Calculated properties

r2SCANh gives sulvanite Cu3VS4 (P-43m) a formation energy per atom of -0.75 eV/atom. r²SCAN gives eitelite C2MgNa2O6 a formation energy per atom of -2.04 eV/atom. r²SCAN predicts that CaKO9P3 (P-6c2) has a formation energy per atom of -2.63 eV/atom. r²SCAN gives C3Ti2Zr2 (C2/m) a formation energy per atom of -0.93 eV/atom. In the lab, NaBH4 (Fm-3m) shows a formation enthalpy of -188.6 kJ/mol (298 K). r²SCAN predicts that BaSO4-type sodium tetrahydroborate has a formation energy per atom of -0.38 eV/atom. r²SCAN predicts that CrOs3 (Pm-3m) has a formation energy per atom of 0.15 eV/atom. r²SCAN gives DyCuAl (P-62m) a formation energy per atom of -0.50 eV/atom. r²SCAN gives Ni2Y3Zn9 (Immm) a formation energy per atom of -0.37 eV/atom. r²SCAN predicts that ordered Zr0.25Ti0.75N (Cmmm) has a formation energy per atom of -1.89 eV/atom. r2SCANh predicts that In4SeS5 (Pmmn) has a formation energy per atom of -0.71 eV/atom. r²SCAN gives Fe4Si2Zr (Pnnm) a formation energy per atom of -0.41 eV/atom. Experimentally, Mn (β, P4332) has a formation enthalpy of 2 kJ/mol (298 K). r²SCAN predicts that hcp manganese metal (P63/mmc) (no spin) has a formation energy per atom of 0.54 eV/atom.